* RbLiTeBr4Cl2 (C2), on the lattice of CsLiTeBr4Cl2: GGA-PBEsol mean electron effective mass 1.80 m_e
* KCd2InS4 (I-42m): r²SCAN (remark: doubtful: it relaxed to a cell whose proportions differ from the given one's by over 8%) mean electron effective mass 0.18 m_e
* C2 F2 O4 Xe1 (C2/m, monoclinic), at 0.5 GPa: rVV10 mean electron effective mass 2.19 m_e
* S3 Zr1 (Cmcm, orthorhombic), at 4.5 GPa: rMS-RPBEl mean electron effective mass 0.75 m_e
* Sc6WO12 (R-3), at 1.5 GPa: r²SCAN (remark: doubtful) mean electron effective mass 4.62 m_e
* S3 Y2 (Fddd, orthorhombic), -1% biaxial strain in the (001) plane: r²SCAN mean electron effective mass 0.46 m_e
* CdHg3Zn3Te7 (R3m): r²SCAN mean electron effective mass 0.04 m_e
* GaSe2 (P1): r²SCAN mean electron effective mass 0.24 m_e
* Be2 Cu1 Sc1 Te4 (I-42m, tetragonal), on the lattice of Be2CuGaTe4: LDA mean electron effective mass 0.41 m_e
* Al1 Cl2 H19 N2 Si8 (P2$_1$, monoclinic): r2SCAN+D3(BJ) (remark: doubtful) mean electron effective mass 2.41 m_e
* CsLuCdSe3 (Cmcm), on the lattice of CsLuCdTe3: r²SCAN mean electron effective mass 0.25 m_e
* C$_4$H$_{16}$Cl$_6$N$_2$Pt (Immm, orthorhombic): r2SCAN+rVV10 (remark: doubtful) mean electron effective mass 1.61 m_e
* Cl1 Rh1 Te1 (C2/m, monoclinic), +1.2% shear strain between [001] and [010]: rev-vdW-DF2 (remark: doubtful) mean electron effective mass 0.43 m_e
* N (P63/mmc): r2SCAN+D3(BJ) mean electron effective mass 1.62 m_e
* C$_{26}$H$_8$F$_4$N$_4$S$_2$ (P2$_1$/c, monoclinic): r2SCAN+D3(BJ) (remark: doubtful) mean electron effective mass 1.84 m_e
* Lu3 O14 Ta2 Y3 (C2, monoclinic), +3.6% shear strain between [010] and [001]: GGA-PBEsol mean electron effective mass 1.11 m_e
* C$_4$H$_7$I$_2$NSe$_2$ (Cc, monoclinic): HSE06 mean electron effective mass 4.82 m_e
* C$_5$H$_5$NO (P4$_1$2$_1$2, tetragonal), at 2 GPa: HSE06+D3 (remark: doubtful) mean electron effective mass 2.78 m_e
* Cd2 Ga1 Na1 O4 (I-42m, tetragonal): GGA-PBEsol mean electron effective mass 0.19 m_e
* O2 Pb4 Se1 Te1 (Amm2, orthorhombic): GGA-PBEsol (remark: doubtful: the gap is so narrow that the bands may be inverted) mean electron effective mass 0.39 m_e
* Ba2 Mo1 O6 Pb1 (I4/m, tetragonal): r²SCAN (remark: doubtful) mean electron effective mass 2.16 m_e
* ScInN2 (P3m1), -3.6% uniaxial strain along [0001], other dimensions held: r²SCAN mean electron effective mass 0.22 m_e
* Al5 As7 Ga3 P1 (Pm, monoclinic), +1.6% uniaxial strain along [001]: r²SCAN (remark: doubtful) mean electron effective mass 0.16 m_e
* C2H6Hg2O6S2 (C2/c), at 6 GPa: r2SCAN+D3(BJ) mean electron effective mass 0.74 m_e
* Hg1 Se2 Te4 Zn5 (P3m1, trigonal): HSE06 mean electron effective mass 0.11 m_e
* Cs2 I4 Mg1 (P2$_1$/m, monoclinic): TASK mean electron effective mass 0.48 m_e
* Lu2 O1 S2 (P2$_1$/c, monoclinic): r²SCAN mean electron effective mass 1.71 m_e
* Ga1 Na1 S2 (I-42d, tetragonal): GGA-PBEsol mean electron effective mass 0.27 m_e
* Al4 As3 Ga2 P3 (Pm, monoclinic), -0.5% biaxial strain in the (001) plane: r²SCAN mean electron effective mass 0.34 m_e
* Hf1 S3 Sr1 (R-3, rhombohedral): TASK mean electron effective mass 1.12 m_e
* Hg1 Mg2 Se1 Te4 Zn2 (Cm, monoclinic): r²SCAN mean electron effective mass 0.11 m_e
* NaLi2Rh3S6 (R-3), +0.8% uniaxial strain along [0001]: GGA-PBEsol mean electron effective mass 0.38 m_e